- TiWN (space group C2/m), constrained to the WMoN lattice: HSE06 computed band gap 0.00 eV
- zinc nitride fluoride (Zn2NF) (space group I41/amd): M05 computed band gap 2.64 eV; vs measured: Zn2NF (phase not stated): band gap = 2.8 eV
- TiRhGa (space group P63/mmc): LDA computed band gap 0.00 eV
- TiHf3P4 (space group P3m1), under 2.5 GPa pressure: BLYP computed band gap 0.00 eV
- SrPdO3 (space group P63mc): DD-PBE0 computed band gap 3.66 eV
- Ga4BaGe3 (space group P4/mmm): HSE06 computed band gap 0.00 eV
- MgTaN2 (space group P4/mmm): HSE06 computed band gap 0.00 eV
- Sc3Se2S2 (space group C2/m), +3% biaxial strain in the (001) plane: HISS+SOC computed band gap 0.00 eV
- Ba4S3Se (space group Pm-3m): HSE06 computed band gap 3.02 eV
- NiWO4 (space group P2/c), -1.5% biaxial strain in the (100) plane: HSE06 (remark: not the ground state) computed band gap 3.58 eV; vs measured: unstrained NiWO4 (wolframite, P2/c): band gap = 2.97 eV
- CuSiAsTe (space group R3m): HSE12+SOC computed band gap 0.00 eV
- WSTe (space group P-6m2): HSE06+D3(BJ) (remark: doubtful) computed band gap 0.27 eV
- Al5P2As2Sb (space group Imm2): r2SCAN computed band gap 1.22 eV
- AlB3N4 (space group Cm), uniaxially strained by +1.6% along [100], zero transverse strain: rev-vdW-DF2 computed band gap 2.59 eV
- Cu3WTi4 (space group P4/mmm): HSE06 computed band gap 0.00 eV
- TlYSe2 (space group P63/mmc), biaxial ε∥ = -1%, (0001) plane: DD-PBE0 computed band gap 1.90 eV